First-principles data

MgPd5P (P4/mmm) by RPBE + Boltzmann transport (remark: the same calculation in r2SCAN missed its lab check) => phonon-limited resistivity at 673 K (along a) 33.3 μΩ cm, phonon-limited resistivity at 673 K (along c) 23.4 μΩ cm, phonon-limited resistivity at 673 K (averaged over directions) 29.2 μΩ cm
wurtzite AlN alloyed with Ca and Hf at 25% and 25% of the cation sites, respectively, stress-free, one quasi-random Al24Ca12Hf12N48 cell, single domain by LDA (remark: not checked against measurements) => piezoelectric constant e33 3.00 C/m², piezoelectric constant e31 -0.61 C/m², piezoelectric constant e15 -0.30 C/m², piezoelectric constant e31,f of a clamped film -3.20 C/m²
the aqueous oxidation of the Si-Si bond of Si(OH)3-SiH2BH3⁻ (a cluster model of boron-doped silicon) by peracetic acid, 3 further explicit waters, etchant at 1 mol/L, one-step oxidation by r2SCAN-D4/SMD//B3LYP-D4 (remark: this method missed its lab check) => Gibbs energy of the reactant complex relative to the separated reactants (25 °C) 9.3 kJ/mol, Gibbs energy of the transition state relative to the separated reactants (2 Si-O bonds form, Si-Si breaks, O-O breaks and 2 H transfers, 25 °C) 43.0 kJ/mol, Gibbs energy of the product complex relative to the separated reactants (25 °C) -531.5 kJ/mol
amorphous SiO2 with 4.1 OH per nm², N atom (in a molecule with no bond to the surface; bonded to 2 C and Zr; one of 3 alike) of intact adsorbed ZrCp(NMe2)3, coverage 0.69 per nm² by PBEsol ΔSCF on r2SCAN+rVV10 geometries (remark: its lab check passed, but had no case like this; one small patch, and a learned potential made the glass; the surface is metastable, as it has a lower form; at best metastable, as a reacted form is lower) => core-level N 1s binding energy (from the vacuum level of the adsorbate-free surface, calibrated to one measured line) 403.60 eV
the gas-phase reaction GaEt3(NCMe) → GaEt3 + MeCN, NCMe: acetonitrile by a collision-limit estimate on PBE0-D3(BJ) (remark: not checked against measurements; at the collision or kT/h limit) => log10 of an upper bound on the high-pressure rate constant in s⁻¹ (300 °C) 13.1
interstitial H near the interfaces of the HfO₂/SiO₂/Si(001) structure, 6.5 Å into the Si from interface 1, the upper (001) face of Si against SiO2, bonded to 2 Si at charge +1, bonded to 1 Si at charge -1, Fermi level at the VBM of Si, against H2 molecules by HISS (remark: one site in one model; not checked against measurements) => formation energy (charge 0) 1.83 eV, formation energy (charge -1) 2.80 eV
reaction Mo((CH3)3CN)2(N(CH3)2)2* → Mo((CH3)3CN)(N(CH3)2)2* + (CH3)3CN* on Mo(110) precovered with 1.1 (CH3)3CN per nm², 1.75 nm² cell by harmonic transition-state theory on optB88-vdW//rev-vdW-DF2 (remark: the same calculation in rev-vdW-DF2 missed its lab check on clean surfaces' barriers; only an estimate, as no saddle converged; may be too fast, as any rise to the separated fragments isn't counted) => log10 of the reaction probability per collision from the gas (300 °C, if the layer doesn't block it) 0.0
Zr₃Al (Pm3̄m), jump of one matrix zirconium atom into an adjacent vacant zirconium site, 3.1 Å jump with fractional vector 0.5, 0, 0.5 by LAK + a wind-force scattering model (remark: the same calculation in r2SCAN missed its lab check; its sign is often wrong in transition metals) => electron-wind coefficient K, the wind's effective charge times the resistivity (negative if pushed along the electron flow) (current along the jump) 51 μΩ cm
isolated system of one neutral krypton atom and one neutral lanthanum atom, lowest electronic state found, spin-unrestricted by scalar-relativistic r2SCAN => expectation value of S² (0.35 Å apart) 0.76, expectation value of S² (0.4 Å apart) 3.76, expectation value of S² (0.45 Å apart) 0.75, expectation value of S² (0.5 Å apart) 0.75, expectation value of S² (0.6 Å apart) 15.77, expectation value of S² (0.7 Å apart) 0.76
dissociation of adsorbed SiClF into adsorbed SiF and Cl on Si/Ti-terminated C54 TiSi₂(131) (a < b < c setting) by RPBE//rev-vdW-DF2 (remark: not checked against measurements) => reaction energy (each species adsorbed separately) -0.51 eV
the gas-phase dissociative ionization e⁻ + Rh(EtCp)(CO) → Rh(CO)⁺ + EtCp + 2 e⁻ by B2GP-PLYP-D3(BJ)//ωB97X-D3(BJ) (remark: not checked against measurements; a ground state's spin is unsure) => thermochemical threshold energy at 0 K 11.24 eV
InGaZnO₄ in a low-density amorphous state at 5.24 g/cm³, O atom (neighbours Ga at 1.86 Å (which has 3 O), Ga at 1.88 Å (4 O), In at 2.08 Å (5 O); 2.97 Å from the defect) at an O vacancy (charge +1; the missing O was bonded to 2 In and 1 Ga; nearest metals Ga at 1.8 Å, In at 2.3 Å, In at 2.4 Å, Ga at 3.2 Å and In at 3.4 Å) by LAK on r2SCAN geometries (remark: a learned potential made the glass; this form is never the stable one in HSE06) => net s spin on the atom (in its PAW sphere) 0.005 electrons, net p spin on the atom (in its PAW sphere) 0.041 electrons
surface reaction RuO(hfac)(ads) → RuO(ads) + hfac(ads) on Ru(0001), hfac: hexafluoroacetylacetonate by harmonic transition-state theory on RPBE//rev-vdW-DF2 => log10 of the forward rate constant in s⁻¹ (200 °C) 6.3, log10 of the forward rate constant in s⁻¹ (300 °C) 7.5, log10 of the forward rate constant in s⁻¹ (400 °C) 8.3, log10 of the backward rate constant in s⁻¹ (300 °C, per site at unit coverages) 4.4
BaMg₂Si₂ (I4/mmm), r2SCAN structure by LAK + Boltzmann transport with a constant mean free path (remark: not checked against measurements) => transverse orbital magnetoresistance Δρ/ρ (averaged over three axes, with field times mean free path at 100 T nm) 3.4 %, transverse orbital magnetoresistance Δρ/ρ (averaged over three axes, with field times mean free path at 1000 T nm) 120 %, longitudinal orbital magnetoresistance Δρ/ρ (averaged over three axes, with field times mean free path at 100 T nm) 1.3 %, longitudinal orbital magnetoresistance Δρ/ρ (averaged over three axes, with field times mean free path at 1000 T nm) 12 %
H-terminated Si(100)-(2×1) with one H per dimer atom, reaction Si-H* + HfCp(NMe2)3 → Si-Hf(C5H5)(NMe2)2* + HNMe2 (ligand exchange on a hydrogen-ended surface), 1.18 nm² cell by RPBE//r2SCAN+rVV10 (remark: not checked against measurements) => activation barrier (from the adsorbed state) 0.76 eV, transition-state energy (relative to the separated reactants) 1.28 eV, reverse barrier (from the adsorbed products) -0.19 eV, overall barrier (largest rise from any state to a later one, desorption included) 1.46 eV
amorphous MoO₃ with 4.1 OH/nm² (model of the native oxide on Mo), reaction HfCp(NMe2)3 → Hf(C5H5)(NMe2)2* + NMe2* (HfCp(NMe2)3 = (cyclopentadienyl)tris(dimethylamido)hafnium), 1.46 nm² cell, gas at 10 Pa by transition-state theory on r2SCAN+rVV10 (remark: this method missed its lab check on sticking probabilities; a lower path may exist; an electron probably moves on adsorption; one patch of a glass that a learned potential made; the path was followed in a higher electronic state; with estimated vibrations) => log10 of the prefactor of the reaction from the adsorbed state in s⁻¹ (250 °C) 13.1, log10 of the rate constant of the reaction from the adsorbed state in s⁻¹ (250 °C) 4.8